## amorphous ternary oxide containing indium and zinc in a mole ratio of 1 to 2, Zn atom (bonded to 4 O; 2.53 Å from the defect) at an O vacancy (charge +2; the missing O was bonded to 5 Zn; nearest metals Zn at 2.0 Å, Zn at 2.1 Å, Zn at 2.1 Å, Zn at 2.5 Å and Zn at 2.5 Å)
r2SCAN results
remark: not checked against measurements; a learned potential made the glass; includes a lasting rearrangement of the glass; without the cell's charged background, about 0.2 eV higher per unit of positive charge; with the core hole its sign may differ
initial-state Zn 1s binding-energy shift (relative to its element's mean in the defect-free film): 0.52 eV
initial-state Zn 1s binding-energy shift (relative to the same atom without the defect): 0.23 eV

## amorphous ternary oxide containing gallium and zinc in a mole ratio of 2 to 1, Zn atom (bonded to 4 O; 3.81 Å from the defect) at an O vacancy (charge 0; the missing O was bonded to 3 Ga; nearest metals Ga at 1.3 Å, Ga at 1.8 Å, Ga at 2.9 Å, Zn at 3.4 Å and Ga at 3.5 Å)
r2SCAN results
remark: not checked against measurements; a learned potential made the glass; includes a lasting rearrangement of the glass; with the core hole its sign may differ
initial-state Zn 1s binding-energy shift (relative to its element's mean in the defect-free film): 0.08 eV
initial-state Zn 1s binding-energy shift (relative to the same atom without the defect): 0.25 eV

## amorphous In-Zn oxide (In:Zn = 1:3), Zn atom (bonded to 3 O and 1 H; to 4 O without the defect; 1.73 Å from the defect) at an O vacancy with one H 3.4 Å away (charge -1; as H on metal; the missing O was bonded to 3 In and 1 Zn; the metals nearest to the vacant site are In at 1.7 Å, Zn at 2.0 Å, Zn at 2.2 Å, Zn at 2.7 Å and Zn at 3.0 Å)
r2SCAN results
remark: not checked against measurements; a learned potential made the glass; it may ionize in a larger cell; metals trap two of the electrons, and in HSE06 such forms are almost never as stable as charge +1; without the cell's charged background, about 0.2 eV higher per unit of positive charge; with the core hole its sign may differ
initial-state Zn 1s binding-energy shift (relative to its element's mean in the defect-free film): 0.75 eV
initial-state Zn 1s binding-energy shift (relative to the same atom without the defect): 0.59 eV

## amorphous ternary oxide containing gallium and zinc in a mole ratio of 1 to 5, Zn atom (bonded to 4 O; 3.04 Å from the defect) at interstitial H (charge -1; as H on metal; nearest metals Zn at 1.7 Å, Zn at 2.0 Å, Zn at 2.4 Å, Zn at 2.5 Å and Zn at 2.9 Å)
r2SCAN results
remark: not checked against measurements; a learned potential made the glass; usually not the lowest form at this charge; without the cell's charged background, about 0.2 eV higher per unit of positive charge; with the core hole its sign may differ
initial-state Zn 1s binding-energy shift (relative to its element's mean in the defect-free film): -0.20 eV
initial-state Zn 1s binding-energy shift (relative to the same atom without the defect): 0.02 eV

## amorphous ternary oxide containing gallium and zinc in a mole ratio of 1 to 2, Zn atom (bonded to 4 O; 2.31 Å from the defect) at interstitial H (charge +1; as a hydroxyl; nearest metals Zn at 2.3 Å, Zn at 2.5 Å, Ga at 2.6 Å, Zn at 2.8 Å and Ga at 2.9 Å)
r2SCAN results
remark: not checked against measurements; a learned potential made the glass; includes a lasting rearrangement of the glass; without the cell's charged background, about 0.2 eV higher per unit of positive charge; with the core hole its sign may differ
initial-state Zn 1s binding-energy shift (relative to its element's mean in the defect-free film): 0.11 eV
initial-state Zn 1s binding-energy shift (relative to the same atom without the defect): 0.06 eV

## amorphous In-Ga-Zn-O (In:Ga:Zn = 1:3:6), Zn atom (bonded to 5 O; to 4 O without the defect; 3.44 Å from the defect) at an O vacancy (charge +2; the missing O was bonded to 1 In and 3 Zn; nearest metals Zn at 2.0 Å, Zn at 2.0 Å, In at 2.4 Å, Zn at 2.5 Å and Zn at 2.9 Å)
r2SCAN results
remark: not checked against measurements; a learned potential made the glass; without the cell's charged background, about 0.2 eV higher per unit of positive charge; with the core hole its sign may differ
initial-state Zn 1s binding-energy shift (relative to its element's mean in the defect-free film): -0.03 eV
initial-state Zn 1s binding-energy shift (relative to the same atom without the defect): -0.12 eV

## amorphous In-Ga-Zn oxide (In:Ga:Zn = 5:1:6), Zn atom (bonded to 4 O; 3.70 Å from the defect) at interstitial H (charge -1; as a hydroxyl; nearest metals Zn at 2.4 Å, Zn at 2.4 Å, In at 2.6 Å, In at 2.7 Å and Ga at 3.1 Å)
r2SCAN results
remark: not checked against measurements; a learned potential made the glass; it may ionize in a larger cell; metals trap two of the electrons, and in HSE06 such forms are almost never as stable as charge +1; without the cell's charged background, about 0.2 eV higher per unit of positive charge; with the core hole its sign may differ
initial-state Zn 1s binding-energy shift (relative to its element's mean in the defect-free film): -0.42 eV
initial-state Zn 1s binding-energy shift (relative to the same atom without the defect): 0.06 eV

## amorphous InGaZnO4, Zn atom (bonded to 4 O; 3.24 Å from the defect) at an O vacancy with one H 3.4 Å away (charge -1; as H on metal; the missing O was bonded to 3 In and 1 Ga; the metals nearest to the vacant site are Ga at 1.5 Å, Zn at 1.9 Å, Ga at 2.2 Å, Zn at 3.2 Å and Ga at 3.3 Å)
r2SCAN results
remark: not checked against measurements; a learned potential made the glass; metals trap two of the electrons, and in HSE06 such forms are almost never as stable as charge +1; without the cell's charged background, about 0.2 eV higher per unit of positive charge; with the core hole its sign may differ
initial-state Zn 1s binding-energy shift (relative to its element's mean in the defect-free film): 0.59 eV
initial-state Zn 1s binding-energy shift (relative to the same atom without the defect): -0.15 eV

## amorphous ternary oxide containing indium and zinc in a mole ratio of 1 to 5, Zn atom (bonded to 4 O; 3.64 Å from the defect) at an O vacancy (charge +2; the missing O was bonded to 3 In and 1 Zn; nearest metals In at 2.3 Å, In at 2.4 Å, In at 2.7 Å, Zn at 2.8 Å and Zn at 3.2 Å)
r2SCAN results
remark: not checked against measurements; a learned potential made the glass; without the cell's charged background, about 0.2 eV higher per unit of positive charge; with the core hole its sign may differ
initial-state Zn 1s binding-energy shift (relative to its element's mean in the defect-free film): 0.19 eV
initial-state Zn 1s binding-energy shift (relative to the same atom without the defect): 0.07 eV

## amorphous ternary oxide containing indium and zinc in a mole ratio of 5 to 1, Zn atom (bonded to 4 O; 3.38 Å from the defect) at interstitial H (charge -1; as H on metal; nearest metals In at 1.7 Å, In at 1.8 Å, In at 2.7 Å, Zn at 3.4 Å and Zn at 3.6 Å)
r2SCAN results
remark: not checked against measurements; a learned potential made the glass; usually not the lowest form at this charge; without the cell's charged background, about 0.2 eV higher per unit of positive charge; with the core hole its sign may differ
initial-state Zn 1s binding-energy shift (relative to its element's mean in the defect-free film): 0.15 eV
initial-state Zn 1s binding-energy shift (relative to the same atom without the defect): 0.13 eV

## amorphous In-Ga-Zn-O (In:Ga:Zn = 3:1:1), Zn atom (bonded to 4 O; 2.72 Å from the defect) at an O vacancy holding two H (charge 0; as two H on metals; the missing O was bonded to 2 In and 1 Ga; nearest metals In at 1.8 Å, Ga at 2.0 Å, In at 2.9 Å, Zn at 3.1 Å and In at 3.3 Å)
r2SCAN results
remark: not checked against measurements; a learned potential made the glass; includes a lasting rearrangement of the glass; with the core hole its sign may differ
initial-state Zn 1s binding-energy shift (relative to its element's mean in the defect-free film): -0.28 eV
initial-state Zn 1s binding-energy shift (relative to the same atom without the defect): 0.20 eV

## amorphous In-Ga-Zn-O (In:Ga:Zn = 1:1:2), Zn atom (bonded to 3 O and 1 H; to 4 O without the defect; 1.68 Å from the defect) at an O vacancy holding two H (charge 0; as two H on metals; the missing O was bonded to 1 In, 1 Ga and 2 Zn; nearest metals In at 2.1 Å, Zn at 2.1 Å, Zn at 2.1 Å, Ga at 2.5 Å and Zn at 3.4 Å)
r2SCAN results
remark: not checked against measurements; a learned potential made the glass; with the core hole its sign may differ
initial-state Zn 1s binding-energy shift (relative to its element's mean in the defect-free film): 0.39 eV
initial-state Zn 1s binding-energy shift (relative to the same atom without the defect): 0.30 eV